DFT results

* Pd2Cu2Au (P4/nmm): DFT-r2SCAN shear modulus G 35 GPa, E-modulus 98 GPa
* ZrPd4Cd3 (Im-3m): DFT-r2SCAN shear modulus G 27 GPa, E-modulus 77 GPa
* Li2Al3B10 (Cmmm): DFT-PBE shear modulus G 116 GPa, E-modulus 284 GPa
* Mn<sub>2</sub>NiSi<sub>6</sub> (Cmmm): DFT-r2SCAN shear modulus G 109 GPa, E-modulus 263 GPa
* SrCaSi2O6 (Fm-3m), no spin: DFT-r2SCAN shear modulus G 167 GPa, E-modulus 406 GPa
* GdAg<sub>2</sub>Si<sub>2</sub> (I4/mmm): DFT-r2SCAN shear modulus G 59.4 GPa, E-modulus 150 GPa
* ScPd2Cd (Fm-3m): DFT-r2SCAN shear modulus G 25 GPa, E-modulus 71 GPa
* α-rhombohedral B: DFT-PBE shear modulus G 200.5 GPa, E-modulus 457 GPa [measured: B (phase not stated): Young's modulus = 420 GPa (296 K, fiber); B (β-rhombohedral (R-105), R-3m): shear modulus = 203 GPa (sound velocity)]
* CaPt (Cmcm), no spin: DFT-r2SCAN shear modulus G 29 GPa, E-modulus 77 GPa
* Rb2U3O9 (Pmmm): DFT-r2SCAN shear modulus G 49 GPa, E-modulus 131 GPa
* ThAsSe (P4/nmm): DFT-r2SCAN shear modulus G 44 GPa, E-modulus 114 GPa
* GdN<sub>3</sub>Se (Pm-3m): DFT-r2SCAN shear modulus G 124 GPa, E-modulus 297 GPa